Crystal & Space group & Functional & Volume [Å³/atom] \\
\hline
Rh4Ni2In2BC & No. 139 & HSE03 & 12.9 \\
Nb4InAlC2 & Amm2 & PET-OMat-S (machine-learned potential) & 15.5 \\
silicon monotelluride & No. 5 & rVV10 & 31.3 \\
CoNiInSb & No. 4 & DFT-r2SCAN & 15.7 \\
LaSn2O6 & No. 121 & MACE-MPA-0 (machine-learned potential) & 14.8 \\
NaLa2TlSeS3 & No. 6 & DFT-PBEsol & 27.6 \\
RbNaPb2Sb2 & No. 8 & DFT-PBEsol & 35.7 \\
Ti3Ir2RhIn3 & No. 189 & PET-MAD-S 1.6 (machine-learned potential) & 16.9 \\
copper aluminum telluride & No. 156 & DFT-PBEsol & 27.0 \\
Fe2CuAl3 & No. 123 & MACE-MPA-0 (machine-learned potential) & 12.1 \\
BaMgPdAl & No. 160 & DFT-r2SCAN & 27.3 \\
Li2MgCdAs2 & No. 115 & BEEF-vdW & 20.8 \\
Mg4GaPb & No. 123 & DFT-PBEsol & 24.4 \\
InGa2P2Sb & No. 8 & DFT-r2SCAN & 24.6 \\
Ga5AlP4As2 & No. 8 & DFT-HSE06 & 21.2 \\
CaPuO4 & R-3m & DFT-PBEsol & 12.3 \\
Cd3Zn2TeSe4 & Cm & GAM & 29.9 \\
Sc4Ir2Rh & No. 166 & PET-OMat-S (machine-learned potential) & 18.9 \\
HfPdNiAl & No. 186 & DFT-PBEsol & 15.3 \\
Co2NiB & No. 82 & DFT-PBEsol & 9.0 \\
Hf3Ga3AlTl5 & No. 22 & DFT-PBEsol & 20.2 \\
Cs2MnF2Cl4 & No. 139 & DFT-PBEsol & 26.8 \\
RuIn3 & No. 62 & DFT-PBEsol & 20.3 \\
CoAl3 & No. 164 & EAM (force field) & 14.1 \\